Crystal & Symmetry & Case & Method & Result \\
\hline
CuPdS$_{2}$ (copper palladium sulfide) & Pmna, orthorhombic & temperature: 300 & Boltzmann equation in PBEsol & mean width of the phonons, as a share of their frequency, at 300 K by the Boltzmann equation in PBEsol 0.96 %; share of the lattice thermal conductivity that is tunnelling between modes at 300 K by the Boltzmann equation in PBEsol 1.30 % \\
LaBiSe (lanthanum bismuth selenide) & P4/nmm, tetragonal & temperature: 300, grain: 20 & Boltzmann equation in PBEsol & mean width of the phonons, as a share of their frequency, at 300 K by the Boltzmann equation in PBEsol 1.48 %; share of the lattice thermal conductivity that is tunnelling between modes at 300 K by the Boltzmann equation in PBEsol 2.07 % \\
Sr$_{3}$Ga$_{2}$O$_{6}$ (strontium gallium oxide) & Pbcn, orthorhombic & temperature: 300 & Boltzmann equation in PBEsol & mean width of the phonons, as a share of their frequency, at 300 K by the Boltzmann equation in PBEsol 8.16 % \\